Computed values

the third transition state in the aqueous cleavage of the Si-N bond of Si(SiH3)(NH2)2-NHSiH3 (a cluster model of silicon-rich nitride) by HF2⁻, 3 further explicit waters, etchant at 1 mol/L, associative path; at this point: H transfer
functional: B3LYP-D4/C-PCM
Si(central)–N(leaving) bond length: 1.936 Å
magnitude of the unstable-mode frequency: 899 cm-1

polar Pca2₁ ZrO2 with anion-site N at 3.12% and charge-compensating O vacancies at 1.56% of the O sites, monodomain (111) epilayer, biaxial strain ε_∥ = -2%, Zr32O61N2 cell, longest lattice axis as 1, direction of P from the fluorite parent as 3
functional: DFT (PBEsol)
remark: not checked against measurements
e33: -1.57 C m⁻²
e31: -0.71 C m⁻²
e32: -1.65 C m⁻²
e15: -0.08 C m⁻²
e24: 0.79 C m⁻²

clean (11-20)-oriented AlN surface, reaction Be (adatom) + Al (top layer) → Be (top layer) + Al (adatom) (incorporation of an adatom), slab model with a 1.07 nm² lateral cell
functional: HSE06-D3(BJ)//r2SCAN+rVV10
remark: not checked against measurements
incorporation energy E_inc, negative for favourable incorporation: -0.56 eV

gaseous Zn(acac)2(OH2), acac: acetylacetonato
functional: PBE0-D3(BJ)
minimum Zn-O distance from the central atom to a ligand: 1.928 Å
largest Zn-O separation between central Zn and a ligand O: 3.646 Å
IAO charge on the central Zn: 1.53 e
QTAIM atomic charge q(Zn) at the central atom: 1.39 e

Ni(111) with adsorbed CH2NH2
functional: r2SCAN+rVV10//rev-vdW-DF2
remark: the same calculation in rev-vdW-DF2 missed its lab check
formation energy E_f with respect to gaseous CH4, NH3 and H2: 0.66 eV

tetragonal (P42/nmc) Hf0.5Zr0.5O2 with Si on 3.12% of the cation sites and uncompensated vacancies on 1.56% of the O sites, stress-free, one quasi-random Zr16Hf15SiO63 cell
functional: HSE06 on r2SCAN+rVV10 geometries
remark: not checked against measurements
calculated band gap E_g (counting any defect levels): 2.2 eV

low-density a-InGaZnO4 (ρ = 5.53 g/cm³), Zn atom (bonded to 3 O; to 4 O without the defect; 1.99 Å from the defect) at an O vacancy (charge 0; the missing O was bonded to 1 In, 1 Ga and 2 Zn; nearest metals In at 1.9 Å, Zn at 2.0 Å, Zn at 2.2 Å, Ga at 2.3 Å and Zn at 3.6 Å)
functional: r2SCAN meta-GGA
remark: such values missed their lab check; a learned potential made the glass
C_Q (e²qQ/h) of ⁶⁷Zn: 27.9 MHz
electric-field-gradient (EFG) asymmetry η: 0.24

MoI adsorbed on Mo(111)
functional: rev-vdW-DF2
net QTAIM charge on the adsorbate: -0.49 e
adsorption-induced work function shift Δφ for a surface area of 1.2 nm² per adsorbate: -0.04 eV
highest unscaled harmonic adsorbate frequency ω_max: 209 cm-1

thermal ALD of Rh on Rh(111) from RhH(PF3)4, then N2H4, doses: 10 Pa for 2 s then 100 Pa for 10 s, with 5 s purges
functional: a mean-field microkinetic model on optB88-vdW//rev-vdW-DF2 (worse than guessing on published processes)
remark: this model missed its lab check; no growth of Rh, with solid Rh2P favoured; that may be false, as this functional puts deposition too far uphill; the precursor alone deposits more if its residues can form a compound; not yet steady
net growth per cycle (GPC) of Rh at 300 °C: 0.090 atoms/nm²

polar Pca2₁ phase of ZrO2 with 12.5 cat.% La and F on 6.25% of anion sites, cell and ions relaxed to zero stress, single Zr28La4O60F4 SQS cell, single-domain state, 1 along the long axis, 3 along P measured from the fluorite phase
functional: DFT (PBEsol)
remark: not checked against measurements
C11: 298 GPa
C22: 328 GPa
C33: 340 GPa
C23: 129 GPa
C13: 108 GPa
C12: 123 GPa

Te–I bond scission on electron attachment to gas-phase TeI giving Te⁻ and neutral I
functional: ωB97M-V//ωB97X-D3(BJ)
remark: not checked against measurements
thermodynamic threshold energy at 0 K: -0.21 eV

hydrolysis of the Si–Ge bond in the SiGe cluster model SiH2(OH)-Ge(GeH3)3 by H2O in aqueous solution, neat H₂O, direct path not via an adduct, 3 added explicit H₂O
functional: ωB97M-V/C-PCM//B3LYP-D4
remark: this method missed its lab check; the change with temperature is unreliable; ωB97M-V's barriers for Ge and SiGe are far above those from measured etch rates
base-10 logarithm of the per-bond Eyring rate (s⁻¹) in neat water at 80 °C: 2.6
base-10 logarithm of the per-bond Eyring rate (s⁻¹) in neat water at 160 °C: 3.0